Simulation summary

Task: estimate the HSE06 result for the V$_\text{O}$–La$_\text{Hf}$ complex in HfZrO$_4$ in Pc (polar orthorhombic phase, Hf and Zr in alternate (001) planes, charge +2, spin 1/2, on the O site with 2 Hf and 1 Zr at a mean 2.11 Å, about C1 symmetry, nucleus: Zr with 7 O at 2.05 to 2.23 Å, 3.16 Å from the atom with the most spin) (remark: the defect's images may have set the spin's place; the isotropic part is numerically unsure by about 3 MHz; the isotropic part lacks core polarization).
Answer: zirconium-91 principal hyperfine coupling (smallest in magnitude) 2.97 MHz, intermediate-magnitude principal value of the ⁹¹Zr hyperfine tensor 3.71 MHz and largest-magnitude principal value of the ⁹¹Zr hyperfine tensor 4.06 MHz

Task: estimate the HSE06 result for the La$_\text{Zr}$–Hf$_\text{Zr}$ complex in monoclinic ZrO$_2$ (charge 0, spin 1/2, about C1 symmetry, nucleus: Zr with 7 O at 2.01 to 2.35 Å, 2.12 Å from the atom with the most spin) (remark: a lower, rearranged state exists; the isotropic part is numerically unsure by about 3 MHz; the isotropic part lacks core polarization).
Answer: zirconium-91 principal hyperfine coupling (smallest in magnitude) 13.6 MHz, intermediate-magnitude principal value of the ⁹¹Zr hyperfine tensor 15.7 MHz and largest-magnitude principal value of the ⁹¹Zr hyperfine tensor 17.3 MHz